{"compound": "Mo(110) clean surface", "system": "reaction Br* + H* → HBr (ligand's removal by adsorbed hydrogen; following HBr → Br* + H*), surface cell area 1.12 nm²", "method": "r²SCAN+rVV10", "remark": "not checked against measurements", "reaction energy with products at infinite separation [eV]": 3.35}
{"compound": "formation of cyclo[CCHCHCHCHCH]* and OH* from C6H6* and O* on the (0001) surface of ruthenium", "method": "rev-vdW-DF2", "remark": "not checked against measurements", "ΔE_rxn (species adsorbed separately) [eV]": 1.02}
{"compound": "a-SiO2 (4.1 OH/nm²)", "system": "reaction O-H* + BCl3 → O-BCl2* + HCl, 1.45 nm² surface unit cell", "method": "ωB97M-V//r²SCAN+rVV10", "remark": "not checked against measurements; one patch of a glass that a learned potential made; the slab has a lower form", "reaction energy to the adsorbed products, relative to the separated reactants [eV]": -0.85, "ΔE_r for non-interacting reactants going to non-interacting products [eV]": -0.54, "desorption energy of the gaseous by-product [eV]": 0.32}
{"compound": "decomposition step of surface-bound cyclic C(CHCH3)CHCHCHCH to cyclic C(CHCH2)CHCHCHCH plus adsorbed H on Ir(111)", "method": "rev-vdW-DF2", "remark": "not checked against measurements", "ΔE_rxn (species adsorbed separately) [eV]": -0.11}
{"compound": "loss of one H atom from adsorbed NH2NH to the Rh(111) surface, leaving NHNH* and H*, at a fluorine precoverage of 11.9 atoms per nm²", "system": "1.01 nm² surface supercell", "method": "optB88-vdW//rev-vdW-DF2", "remark": "not checked against measurements", "ΔE_rxn (species adsorbed separately) [eV]": 1.33}